Calculations on lanthanum rhodium silicide (La2Rh3Si5) in Ibam (r2SCAN structure, axes c < a < b) with DFT-r2SCAN yield an areal ballistic conductance for transport normal to the (111) plane of 0.324 ×10¹⁵ S/m².
Calculations on wurtzite GaN with B on 16.7% of the cation sites ((0001) film at -3% biaxial strain, one quasi-random Ga40B8N48 cell) with DFT (LDA) (remark: not checked against measurements) yield a thickness coupling coefficient kt² of 0.1 %.
Calculations on the reaction O-SiMe2(NMe2)* → O-SiHMe2* + MeN=CH2 (β-hydride elimination; following O-H* + SiMe2(NMe2)2 → O-SiMe2(NMe2)* + HNMe2; the grafted Si is bonded to one O of the surface) on low-cristobalite SiO2(101) with 4.9 single silanol groups per square nanometre (1.63 nm² cell) with transition-state theory on r²SCAN+rVV10 (remark: not checked against measurements) yield a log10 k (k in s⁻¹) at 100 °C of -33.4, a log10 k (k in s⁻¹) at 200 °C of -23.4, a log10 k (k in s⁻¹) at 300 °C of -16.9 and a log10 k (k in s⁻¹) at 400 °C of -12.3.
With DFT-HSE06, we obtain for an adsorbed titanium atom on freestanding single-layer WS2 (2H phase) under a biaxial tensile strain of 4% (remark: such sites, shapes and spins missed their lab check) a total magnetic moment (spin only) in charge state +2 of 2 Bohr magnetons, a Ti–S bond length to the nearest neighbor (q = +2) of 2.46 Å, a h_Ti above the outer atomic plane (q = +2) of 1.51 Å, a Bader charge on Ti (q = +2) of 1.42 e, a total magnetic moment (spin only) in charge state +1 of 3 Bohr magnetons and a Ti–S bond length to the nearest neighbor (q = +1) of 2.46 Å.